Computed values

Crystal, System, Method, Result
gaseous As(OEt)⁻, "doublet, anion of: ethoxoarsenic", ωB97X-D3(BJ), Hirshfeld charge on the As atom -0.58 e; Hirshfeld charge on the ethoxo ligand -0.42 e; Hirshfeld spin population on the As atom 0.88; Hirshfeld spin population on the ethoxo ligand 0.12
gaseous AsO2(OH)⁺, "doublet, cation of: hydroxodioxoarsenic", ωB97X-D3(BJ), Hirshfeld charge on the As atom 0.97 e; least positive Hirshfeld charge on one lone O on the central As -0.18 e; most positive Hirshfeld charge on one lone O on the central As 0.06 e; Hirshfeld charge on the hydroxo ligand 0.14 e; Hirshfeld spin population on the As atom 0.04; lowest Hirshfeld spin population on one lone O on the central As 0.02
gaseous AsH(vinyl)⁺, "singlet, cation of: hydrido(vinyl)arsenic", ωB97X-D3(BJ), Hirshfeld charge on the As atom 0.63 e; Hirshfeld charge on the lone H on the central As 0.05 e; Hirshfeld charge on the vinyl ligand 0.32 e
gaseous AsH2Et, name: ethylarsine, ωB97X-D3(BJ), Hirshfeld charge on the As atom 0.09 e; Hirshfeld charge on each lone H on the central As -0.02 e; Hirshfeld charge on the ethyl ligand -0.05 e
gaseous AsCl2(NCO), name: dichloro(isocyanato)arsine, ωB97X-D3(BJ), Hirshfeld charge on the As atom 0.43 e; Hirshfeld charge on each Cl atom -0.12 e; Hirshfeld charge on the isocyanato ligand -0.18 e